Pd7Au (Fm-3m), substitutional Zn on the Pd site (next to 2 Au and 10 Pd), 1/28 substitution by HSE12s → density of states within about 0.4 eV of the Fermi level 0.916 states/eV per atom
AuCu6Sn5 (P-6m2) by MS0 → density of states within about 0.4 eV of the Fermi level 0.359 states/eV per atom
WMo5Al2 (P-4m2) by rev-vdW-DF2 → density of states within about 0.4 eV of the Fermi level 0.434 states/eV per atom
Sc2CoGa (Fm-3m), neutral Co vacancy, 32-atom host supercell by r2SCAN+rVV10 (remark: not the ground state) → density of states within about 0.4 eV of the Fermi level 0.483 states/eV per atom, spin polarisation near the Fermi level 6.34 %, net spin moment of the cell 7.449 μB, largest spin moment on one atom 1.714 μB
PtNi2Si3 (R3m), substitutional Al on the Si site (site 1 of 3), 1/12 substitution by HISS → density of states within about 0.4 eV of the Fermi level 0.288 states/eV per atom
LaFe2Ga9 (P6/mmm) by r²SCAN → density of states within about 0.4 eV of the Fermi level 0.414 states/eV per atom
Mo2RhPt (P4/mmm), neutral Pt antisite on the Rh site, 32-atom host supercell by r2SCAN+rVV10+SOC → density of states within about 0.4 eV of the Fermi level 0.695 states/eV per atom
Ta2Fe7NiRh2 (Pm), long dopant–dopant distance by v2-sregTM → density of states within about 0.4 eV of the Fermi level 0.906 states/eV per atom, spin polarisation near the Fermi level -15.45 %, net spin moment of the cell 26.3 μB, largest spin moment on one atom 1.965 μB
Sc5Ag4Sn (P4/mmm) by vdW-DF3-opt2 → density of states within about 0.4 eV of the Fermi level 1.002 states/eV per atom
Zr2TaSe6 (P-1), substitutional Sb on the Se site (next to 2 Ta and 1 Zr), 1/24 substitution by rev-vdW-DF2 → density of states within about 0.4 eV of the Fermi level 0.329 states/eV per atom
VCrB2 (Amm2), Ti substituting for V, 1 in 7 by r2SCAN-L → density of states within about 0.4 eV of the Fermi level 0.515 states/eV per atom
CsTi5Se8 (C2/m), substitutional Bi on the Se site (site 3 of 4), 1/16 substitution by r²SCAN → density of states within about 0.4 eV of the Fermi level 0.616 states/eV per atom
SnGeSe4, substitutional Sb on the Sn site in a sheet, with 25% antimony by PBEsol+SOC → density of states within about 0.4 eV of the Fermi level 0.228 states/eV per atom
Co2NiAg (P4/mmm), substitutional Zn on the Ni site, 1/8 substitution by vdW-DF2 → density of states within about 0.4 eV of the Fermi level 1.306 states/eV per atom, spin polarisation near the Fermi level -73.26 %, largest spin moment on one atom 1.689 μB
CoPt2Ni (Cm), substitutional Au on the Ni site (site 3 of 3), 1/12 substitution by GGA-PBEsol (remark: doubtful: it relaxed to a cell whose proportions differ from the given one's by over 8%) → density of states within about 0.4 eV of the Fermi level 1.261 states/eV per atom, spin polarisation near the Fermi level -45.32 %, net spin moment of the cell 38.74 μB, largest spin moment on one atom 1.947 μB
Ta5BGe3 (P63/mcm), neutral Ta vacancy (17-fold site), 36-atom cell by r2SCAN+D3(BJ) → density of states within about 0.4 eV of the Fermi level 0.381 states/eV per atom
B3NPAs (Cm) by optB86b-vdW → density of states within about 0.4 eV of the Fermi level 0.076 states/eV per atom
FeZn6 (Fm-3m), Ni substituting for Fe, 1 in 4 by GGA-PBEsol → density of states within about 0.4 eV of the Fermi level 0.392 states/eV per atom, spin polarisation near the Fermi level -7.10 %, net spin moment of the cell 3.891 μB, largest spin moment on one atom 1.362 μB
La3P2S (P-3m1), neutral P antisite on the S site, 54-atom host supercell by HSE → density of states within about 0.4 eV of the Fermi level 0.226 states/eV per atom
MgY2Pd3Al4 (P-4m2), neutral Pd vacancy (8-fold site), 40-atom host supercell by GGA-PBEsol → density of states within about 0.4 eV of the Fermi level 0.582 states/eV per atom
L12 Fe3Pt (Pm-3m), Cd substituting for Pt, 1 in 8 by BEEF-vdW → density of states within about 0.4 eV of the Fermi level 1.080 states/eV per atom, spin polarisation near the Fermi level -46.16 %, net spin moment of the cell 64.72 μB, largest spin moment on one atom 2.616 μB
Ag2GeTe3 (Cm) by r²SCAN → density of states within about 0.4 eV of the Fermi level 0.252 states/eV per atom
NbMo3S2Se6 (Cm) by HSE06+D3(BJ) → density of states within about 0.4 eV of the Fermi level 0.200 states/eV per atom
Zr2Pd2Ag2InAl (P-4m2), Cd substituting for In, 1 in 4 by r²SCAN → density of states within about 0.4 eV of the Fermi level 0.439 states/eV per atom
Au5AgGa2 (I4/mcm), substitutional Pd on the Ag site, 1/4 substitution by GGA-PBEsol → density of states within about 0.4 eV of the Fermi level 0.256 states/eV per atom
Ba2WAlO6 (Fm-3m) by GGA-PBEsol → density of states within about 0.4 eV of the Fermi level 0.428 states/eV per atom
W3SeS (Cmcm) by HSE → density of states within about 0.4 eV of the Fermi level 0.574 states/eV per atom
CsCl-type PdCu, substitutional Nb on the Pd site, 1/16 substitution by GGA-PBEsol (remark: doubtful: the average over energy may be far from the value at the Fermi level itself, and can even change the other way) → density of states within about 0.4 eV of the Fermi level 0.545 states/eV per atom
ZrNi5As (P4/mmm), substitutional Ga on the As site, 1/4 substitution by HSE → density of states within about 0.4 eV of the Fermi level 0.268 states/eV per atom
Ta3Mo3C4N2 (P2) by OFR2 → density of states within about 0.4 eV of the Fermi level 0.349 states/eV per atom
SnSi15 (P3m1), neutral Si vacancy (site 9 of 15), 64-atom cell by TM → density of states within about 0.4 eV of the Fermi level 0.107 states/eV per atom
Ti2FeIr (P4/mmm), neutral Ti vacancy, 32-atom host supercell by r²SCAN (remark: doubtful) → density of states within about 0.4 eV of the Fermi level 0.519 states/eV per atom, spin polarisation near the Fermi level 19.67 %, net spin moment of the cell 4.133 μB, largest spin moment on one atom 1.677 μB